Simulation summary

MoO2Cl2 adsorbed on a full inhibitor layer of 2,2,6,6-tetramethyl-3,5-heptanedione (enol) (bound by Hthd + OH* → C11H19O2* + H2O; 1.4 per nm²) on amorphous SiO2 with 4.1 OH per nm² (1.45 nm² cell, gas at 10 Pa) was studied in transition-state theory on r2SCAN+rVV10 (remark: not checked against measurements; one patch of a glass that a learned potential made; the reference layer relaxed to a lower form; the slab has a lower form; with estimated vibrations), where its log10 of the equilibrium fractional coverage by the intact molecule, ignoring reactions (400 °C) equals -8.8. Within r2SCAN+rVV10, a C atom (bonded to 2 C and S) of intact adsorbed PhSH on Mo(110) slab with a p(2×1) array of O adatoms in threefold-coordinated hollows (½ monolayer) (surface concentration Γ = 0.89 nm⁻²) is found to have a shortest bond length C-C of 1.39 Å, a longest bond length C-C of 1.40 Å, a bond length C-S of 1.78 Å and a height above the adsorbate-free surface's top heavy atom of 2.1 Å. the gas-phase reaction Hf(OiPr)4 → Hf(OiPr)3 + OiPr was studied in a collision-limit estimate on ωB97M-V//PBE0-D3(BJ) (remark: not checked against measurements), where its log10 of an upper bound on the high-pressure rate constant in s⁻¹ (200 °C) equals -34.4, its log10 of an upper bound on the high-pressure rate constant in s⁻¹ (300 °C) equals -24.7 and its log10 of an upper bound on the high-pressure rate constant in s⁻¹ (400 °C) equals -18.0. Within RPBE//rev-vdW-DF2, SiH$_2$Cl(ads) on the mixed Ni–Si termination of NiSi(010) (unit cell edges b < a < c) (remark: the same calculation in rev-vdW-DF2 missed its lab check; some starts fell apart, so it may be short-lived) is found to have a formation energy (against SiH4(g), HCl(g) and H2(g)) of -1.12 eV. an O vacancy holding one H in amorphous In-Ga-Zn oxide (In:Ga:Zn = 2:1:1) (mean over sites) was studied in HSE06 (relaxed in HSE06) (remark: a learned potential made the glass; not checked against measurements), where its lowest single-hop barrier (charge +1, from H on metal to a hydroxyl) equals 1.25 eV and its lowest single-hop barrier (charge +1, H moves among the metals) equals 1.72 eV. Within scalar-relativistic r2SCAN, the sodium–bismuth neutral-atom pair in isolation (lowest-lying state found, classical elastic scattering, repulsive part of the interaction, Na initially at rest, vs. Bi lab kinetic energy) (remark: not checked against measurements) is found to have a nuclear stopping cross section (at 1009 eV) of 722 eV Å², a nuclear stopping cross section (at 3027 eV) of 1310 eV Å², a nuclear stopping cross section (at 10090 eV) of 2230 eV Å² and a nuclear stopping cross section (at 30270 eV) of 3310 eV Å². gaseous BH2F (name: fluoroborane) was studied in binary-encounter-Bethe (BEB) theory on Hartree-Fock orbitals with an ωB97M-V threshold (remark: not checked against measurements), where its total electron-impact ionization cross section at 200 eV equals 2.86 Å², its total electron-impact ionization cross section at 500 eV equals 1.79 Å² and its total electron-impact ionization cross section at 1000 eV equals 1.11 Å². Within r2SCAN with HSE06 band edges, the F$_{i}$ defect in tausonite (strontium titanium oxide) (each chemical potential set to the energy per atom of the pure element) (remark: a lower state may be missing; not checked against measurements) is found to have a formation energy with Fermi level in mid gap of -0.77 eV and a most stable charge with Fermi level in mid gap of 1 e. A Ga atom (bonded to 5 O at 1.86 to 2.08 Å) in a-Ga$_2$O$_3$ (quenched sample no. 4, free of defects) was studied in LAK on r2SCAN geometries (remark: such values missed their lab check; a learned potential made the glass), where its quadrupole coupling C_Q of ⁷¹Ga equals 7.1 MHz. Within transition-state theory on optB88-vdW//r2SCAN+rVV10 (no better than guessing on published processes), the initial uptake of tetrakis(tert-butoxo)hafnium after the inhibitor butylphosphonic acid (100 Pa; a layer with a one-molecule gap in each cell wherever it stays) on bare copper(111) versus amorphous SiO$_2$, OH coverage 4.1 nm⁻² (P$_{prec}$ = 10 Pa) (remark: r2SCAN+rVV10 missed its lab check on sticking probabilities; first steps on ideal surfaces, not a film's selectivity; one patch of a glass that a learned potential made; the limits are for a further step that takes 1 s or no time; the slab has a lower form; this approach missed its lab check on selectivity; uptake on Cu(111) is rough; uptake on SiO2 may be too high) is found to have a lower limit of log10 of the uptake rate on Cu(111) over that on SiO2 (150 °C) of -32.8, a lower limit of log10 of the uptake rate on Cu(111) over that on SiO2 (250 °C) of -28.4, a lower limit of log10 of the uptake rate on Cu(111) over that on SiO2 (350 °C) of -25.3, a upper limit of log10 of the uptake rate on Cu(111) over that on SiO2 (150 °C) of -29.2, a upper limit of log10 of the uptake rate on Cu(111) over that on SiO2 (250 °C) of -25.2 and a upper limit of log10 of the uptake rate on Cu(111) over that on SiO2 (350 °C) of -22.5. O at the (10-11)[1-210] symmetric tilt grain boundary in hcp Ti (one solute atom per 0.78 nm²) was studied in GGA-PBEsol (remark: only its sign in r2SCAN was checked against measurements; the host has moments that may be an artifact), where its Rice-Wang change in the work of separation per solute atom (negative if embrittling) (solute at its most stable site on either fracture surface) equals -0.25 eV. wurtzite-type GaN with lithium substituted on 4.17% and hafnium on 8.33% of the cation sites (0 GPa, Ga$_{42}$Hf$_4$Li$_2$N$_{48}$ quasirandom supercell, single configuration, one polar domain) was studied in GGA-PBEsol (remark: not checked against measurements), where its elastic constant C11 equals 302 GPa, its elastic constant C12 equals 123 GPa, its elastic constant C13 equals 100 GPa, its elastic constant C33 equals 317 GPa and its elastic constant C44 equals 80 GPa. Within HSE06 ΔSCF on r2SCAN+rVV10 geometries, an O atom (bonded to C and Hf; accepting an H bond from N; one of 4 alike) of intact adsorbed Hf(OiPr)4 on NH$_2$- and NH-covered beta-phase Si$_3$N$_4$(0001) (6.0 and 6.0 per nm², respectively) (surface concentration Γ = 0.67 nm⁻²) (remark: not checked against measurements) is found to have a core-level O 1s binding-energy shift (relative to O bonded to C and Hf in gaseous Hf(OiPr)4) of -1.47 eV. Within PBEsol ΔSCF on HSE06 geometries, a Si atom (bonded to 4 O at 1.59 to 1.63 Å; 3.4 Å from the defect's centre; 2.5 Å into the amorphous SiO2 from the interface) at interstitial H (charge -1; 0.1 Å into the Si from the interface) in a stack of Si(110)–SiO$_2$ interface (remark: atoms' shifts narrowly missed their lab check; one small model of the interface; the frozen core made Si's shifts 12% too large in test molecules) is found to have a core-level Si 2p binding-energy shift (relative to the same atom without the defect) of -0.66 eV, an initial-state part of the Si 2p shift (relative to the same atom without the defect) of -0.62 eV and a final-state (screening) part of the Si 2p shift (relative to the same atom without the defect) of -0.04 eV. Within detailed balance with unit sticking on optB88-vdW//rev-vdW-DF2, chd adsorbed on N/Ti-terminated TiN(100) (chd: 1,3-cyclohexadiene) (remark: the same calculation in rev-vdW-DF2 missed its lab check on binding energies) is found to have a log10 of the desorption rate constant in s⁻¹ (200 °C) of 7.5, a log10 of the desorption rate constant in s⁻¹ (300 °C) of 9.1 and a log10 of the desorption rate constant in s⁻¹ (400 °C) of 10.2. Within PBEsol on r2SCAN geometries, amorphous TiN with one added Zn atom (initially placed in the largest voids and relaxed, averaged over sites) (remark: not checked against measurements; a learned potential made the glass) is found to have a solution energy (against bulk Zn) of 1.17 eV. H(ads) on CoSi(100) with mixed Co–Si termination and 12.8 Si(ads) per nm² already present (periodic surface cell of 1.56 square nanometres) was studied in rev-vdW-DF2, where its shortest bond from adsorbate H to surface Si equals 1.50 Å. the gas-phase ion-pair formation e⁻ + MoO2HCl → MoO2H⁺ (rearranged) + Cl⁻ + e⁻ was studied in PBE0-D3(BJ)//ωB97X-D3(BJ) (remark: not checked against measurements), where its thermochemical threshold energy at 0 K equals 8.87 eV. the product complex for CH$_3$C(O)OH + Si(OCH$_3$)(OSiH$_3$)$_3$ → Si(OH)(OSiH$_3$)$_3$ + CH$_3$OC(CH$_3$)O in the gas phase (singlet; second reactant: a molecular model of a methoxy group; surface modeled: silica) was studied in PBE0-D3(BJ)//ωB97X-D3(BJ) (remark: not checked against measurements), where its enthalpy at 298 K relative to the separated reactants equals -47.6 kJ/mol. Within r²SCAN, an O atom (neighbours Ga at 1.89 Å (which has 4 O), Ga at 1.94 Å (4 O), In at 2.39 Å (6 O); 3.24 Å from the defect) at an O vacancy (charge 0; the missing O was bonded to 1 In and 2 Ga; nearest metals In at 1.7 Å, Ga at 1.8 Å, Ga at 2.5 Å, Ga at 3.3 Å and In at 3.4 Å) in amorphous In-Ga oxide (In:Ga = 2:1) (remark: such values missed their lab check; a learned potential made the glass; includes a lasting rearrangement of the glass) is found to have a quadrupole coupling C_Q of ¹⁷O of -4.30 MHz and a field-gradient asymmetry η of 0.84. HfO$_2$ in the polar orthorhombic Pca2_1 phase ((011) orientation, +3% biaxial strain, uniform P reversal, polar ↔ spacer layer exchange) was studied in GGA-PBEsol (remark: not checked against measurements), where its switching barrier equals 53.6 meV per formula unit and its spontaneous polarization (half the charge switched along c) equals 44.7 μC/cm². Within r²SCAN, a Ga atom (bonded to 4 O; to 5 O without the defect; 2.94 Å from the defect) at interstitial H (charge +1; as a hydroxyl; nearest metals Zn at 2.4 Å, In at 2.6 Å, In at 2.6 Å, Ga at 2.9 Å and Ga at 3.0 Å) in non-crystalline In–Ga–Zn oxide with [In]:[Ga]:[Zn] = 1:2:1 (remark: such values missed their lab check; a learned potential made the glass) is found to have a quadrupole coupling C_Q of ⁷¹Ga of 5.9 MHz and a field-gradient asymmetry η of 0.65. S substituting for Co at the coincidence interface of B20 CoSi(001) with Ta-terminated WC-type TaN(0001) (ground-state solute site, one solute per 1.54 nm² of interface, lattice-matched at 8:21 surface cells with a 0° twist, TaN strained by -0.5% and -1.5%) was studied in r²SCAN (remark: an idealized interface, with no sites tried inside the TaN; the host has moments that may be an artifact; the interface was relaxed in a higher electronic state), where its shortest S-Co distance from the solute equals 2.12 Å, its shortest S-Si distance from the solute equals 2.19 Å, its shortest S-Ta distance from the solute equals 2.32 Å, its Bader charge of the S solute equals -1.42 e and its Voronoi volume of the S solute equals 12.9 Å³. The (1 1 -1) surface of WSi2 (C11b structure, unreconstructed, vicinal to (110), lowest-energy edge termination in PBEsol at midway chemical potentials, whose least coordinated atom is Si with 5 neighbours, with 1 more Si atom per period than the crystal and its terraces would have) was studied in r2SCAN+rVV10 on rescaled PBEsol geometries (remark: not checked against measurements), where its work function equals 4.4 eV.